Simulation summary

r2SCAN+U run on MnVO3 in Pnma, orthorhombic finished: maximum on-site magnetic moment = 4.10 μ_B, magnetisation μ0M = 0.00 T, ferromagnetic stabilization energy relative to the lowest competing magnetic order = -10 meV per magnetic atom
r2SCAN meta-GGA run on MnFe in Pmmn, orthorhombic, (111) surface plane finished: workfunction = 4.59 eV
r2SCAN meta-GGA run on Gd3O4 in Pnma, orthorhombic finished: mean atomic volume = 14.1 Å³ per atom
r2SCAN meta-GGA run on Sr3Nb2CS4 in P2/m, monoclinic finished: E_hull (compound itself excluded from the hull) = 87 meV per atom, cohesive energy of the solid = 5.54 eV atom⁻¹
r2SCAN+rVV10 run on Na15Sn4ReO18F2 in P-1, triclinic finished: mean atomic volume = 11.9 Å³ per atom
r2SCAN meta-GGA run on NaMnMoO4F in C2/c, monoclinic finished: formation energy = -2.35 eV atom⁻¹
G₀W₀@HSE06 with spin-orbit coupling run on In4Bi3Sb in P-43m, cubic, start: HSE06 finished: G0W0 class margin = 1.51 eV, E_inv (G0W0, negative for inverted bands) = -1.51 eV, persistent inversion energy in the single-shot GW approximation = -1.51 eV
r2SCAN meta-GGA run on Cu4WO5 in Cmc21 finished: mass per unit volume = 6.58 g/cc, E_hull (compound itself excluded from the hull) = 34 meV per atom, cohesive energy of the solid = 4.97 eV atom⁻¹
r2SCAN meta-GGA run on Co14Ni in P42/mnm, tetragonal finished: magnetic moment per atom = 1.78 μB per atom
r2SCAN meta-GGA run on Cu2RuO3 in C2/m, monoclinic finished: mean atomic volume = 11.1 Å³ per atom
r2SCAN meta-GGA run on Li2NbN2F in P-3m1, trigonal finished: magnetic moment per atom = 0.00 μB per atom
r2SCAN meta-GGA run on Au2RuO6 in Ccce, orthorhombic finished: mean atomic volume = 13.9 Å³ per atom